Computed values

BaCaOTe (P63mc) by DFT-r2SCAN → calculated density 4.293 g/cc, average nearest-neighbour interatomic distance 2.497 Å, a-axis length 4.542 Å, unit-cell parameter c 13.90 Å, mean Te-site bond distance (CN = 3) 3.006 Å
SnInAgS4 (I-4) by DFT-PBEsol → orientationally averaged effective hole mass (harmonic average) 0.370 m₀, Hill shear modulus 15.71 GPa, Hill-averaged Young's modulus 39.92 GPa, stiffness matrix element C11 39.78 GPa, stiffness matrix element C12 21.09 GPa
Sc2Mg2N2SO (I4/mmm) by DFT-HSE06 → polycrystalline transverse sound velocity 5.545 km s⁻¹, θD^el 790.8 K
ordered CsNa1.5Li0.5P (Pm) by WC → volume per atom 29 Å3/atom
wurtzite ZnO (P63mc), +2% uniaxial strain along [11-20], other dimensions held by LAK → calculated smallest valence-to-conduction band gap at the same k-point 1.427 eV [expt.: unstrained ZnO (P63mc): band gap 3.2 eV (bulk)]
Zn2BeSeTe2 (P3m1) by DFT-r2SCAN → a-axis length 4.116 Å, unit-cell parameter c 10.06 Å, calculated density 5.331 g/cc, average nearest-neighbour interatomic distance 2.437 Å
TiNi2Al (P63/mmc) by SCAN (remark: doubtful: it includes the strain energy of another functional's geometry) → formation energy per atom -0.7 eV per atom
L12 Cu3Al by DFT-PBEsol → formation energy per atom -0.2 eV per atom [expt.: Cu3Al (phase not stated): formation enthalpy -16.8 kcal/mol (298 K)]
PbRhTiLi (F-43m), at 10 GPa by DD-r²SCANH → calculated band gap Eg 1.5 eV
CdAu2GeSe2S2 (P1) by DFT-r2SCAN → lowest q = 0 optical phonon frequency ν_opt (minus sign if imaginary) 41.97 1/cm
Mg6Sr2BaN6 (P-31m) by PET-OMat-S+D3(BJ) (machine-learned potential) → orientation-averaged phonon thermal conductivity at 300 K 5.990 W m-1 K-1, 300 K lattice thermal conductivity (LTC) transverse to the c axis 6.800 W m-1 K-1, lattice thermal conductivity in the c direction at 300 K 4.368 W m-1 K-1, mean phonon thermal conductivity κph at 300 K, excluding phonon-isotope scattering 6.064 W m-1 K-1
ZrBe5 (P6/mmm) by DFT-r2SCAN → formation energy per atom -0.3 eV per atom